Computed values

crystal, system, functional, remark, isotropic component of the ¹⁷⁷Hf hyperfine tensor [MHz], dipolar ¹⁷⁷Hf hyperfine coupling constant T (A∥ = a_iso + 2T) [MHz]
ferroelectric orthorhombic HfO₂, "Y_Hf–Hᵢ center, charge -1, spin 1/2, about C1 symmetry, nucleus: Hf with 7 O at 2.01 to 2.27 Å and 1 H at 2.18 Å, 2.18 Å from the atom with the most spin", HSE06 hybrid DFT, this charge is never the stable one; the electron may be partly the host's own; the isotropic part lacks core polarization, 21.9, 7.98